ThSbSe (space group P4/nmm) by SevenNet-0 (machine-learned potential) → Hill-averaged shear modulus GH 22.13 GPa, E_VRH 60.23 GPa, C11 98.51 GPa, C12 79.04 GPa, C13 47.45 GPa, C33 107.2 GPa
AuCuSn2 (space group P-3m1), -1.5% uniaxial strain along [0001] by LAK → density of states within about 0.2 eV of the Fermi energy 0.285 states/eV per atom, ⟨vF⟩ 12.27 10⁵ m/s
NaCdC12 (space group P6/mmm) by DFT (PBEsol) → heat of formation 0.06 eV/atom
Al3B5N8 (space group Pm), at 2 GPa by HSE06@PBE → calculated minimum direct energy gap 3.344 eV
ordered SnS1.75Se0.25 (space group R3m), -1.6% biaxial strain in the (10-10) plane by DFT (LDA) → mean atomic volume 22.4 Å³ per atom
ordered Hg0.375Zn0.625S (space group P3m1), +1% biaxial strain in the (0001) plane by Stillinger-Weber (force field) → mean atomic volume 21.9 Å³ per atom
ordered AlSe0.5S0.5 (space group P3m1) by PBE+D3(BJ) → calculated minimum direct energy gap 2.383 eV
TaWO4 (space group P-421m) by DFT (PBEsol) → heat of formation -2.33 eV/atom
Ba3PbHf2O9 (space group P4/mmm) by DFT (PBEsol) → mean atomic volume 14.8 Å³ per atom
PtNi3Al4 (space group P4/mmm), -4.5% uniaxial strain along [110] by SevenNet-0 (machine-learned potential) → mean atomic volume 12.6 Å³ per atom
AgInBi2 (space group P-6m2) by DFT (PBEsol) (remark: doubtful) → density of states within about 0.2 eV of the Fermi energy 0.543 states/eV per atom
Zr2Fe3Ge (space group P63/mmc), spins ferromagnetic by DFT (PBE) → total magnetic moment per atom 0.67 μ_B/atom